Computed values

TiAg6Al6 in Immm
functional: EAM (force field)
G_Hill: 25.86 GPa
Young's modulus (Voigt–Reuss–Hill average): 70.52 GPa
Poisson's ratio (Voigt–Reuss–Hill average): 0.363
speed of sound (longitudinal, polycrystalline): 4.496 km/s
polycrystalline shear wave velocity: 2.083 km/s
Debye temperature from elastic constants: 264.8 K

GaS in Fm-3m
functional: PET-MAD-S 1.6 (machine-learned potential)
G_Hill: 37.09 GPa
Young's modulus (Voigt–Reuss–Hill average): 96.16 GPa
elastic stiffness coefficient c11: 128.8 GPa
elastic stiffness coefficient c12: 53.70 GPa
elastic stiffness coefficient c44: 36.80 GPa
Poisson's ratio (Voigt–Reuss–Hill average): 0.296

TlLuSe₂ in R-3m
functional: r²SCAN
G_Hill: 26.51 GPa
Young's modulus (Voigt–Reuss–Hill average): 66.29 GPa
elastic stiffness coefficient c11: 82.47 GPa
elastic stiffness coefficient c12: 22.04 GPa
elastic stiffness coefficient c13: 28.14 GPa

Bi₃PtRh₄La₂ in P-4m2
functional: MACE-MPA-0 (machine-learned potential)
G_Hill: 20.38 GPa
Young's modulus (Voigt–Reuss–Hill average): 56.95 GPa
elastic stiffness coefficient c11: 110.0 GPa
elastic stiffness coefficient c12: 84.93 GPa
elastic stiffness coefficient c13: 80.05 GPa
elastic stiffness coefficient c33: 120.2 GPa